formula; space group; theory; remark; top optical phonon [cm-1]
BaMgAgGe2; I-4m2; DFT (PBEsol); without LO-TO splitting; 250
ordered Cd0.8Zn0.2S0.2Te0.8; Imm2; DFT (PBEsol); without LO-TO splitting; 240
Ti3VC3; Cmcm; PET-MAD-S 1.6 (machine-learned potential); without LO-TO splitting; 664
ordered CdS0.4Te0.6; Imm2; Stillinger-Weber (force field); without LO-TO splitting; 353
AlCoCl6; C2; rVV10; without LO-TO splitting; 374
RhIrW2; P4/mmm; DFT (PBEsol); without LO-TO splitting; 192
CoPtSi; F-43m; MACE-MPA-0 (machine-learned potential); without LO-TO splitting; 329
Pt2RhRu3; P3m1; PET-MAD-S 1.6 (machine-learned potential); without LO-TO splitting; 253
TiPdIn; P63/mmc; PET-OMAD-S (machine-learned potential); without LO-TO splitting; 244
Pd7AlGe2; I4/mmm; DFT (PBEsol); without LO-TO splitting; 251
CaZrO3; R3c; rigid-ion Morse (force field); without LO-TO splitting; 905
In4CuNi; P4/mmm; PET-OMat-S (machine-learned potential); without LO-TO splitting; 175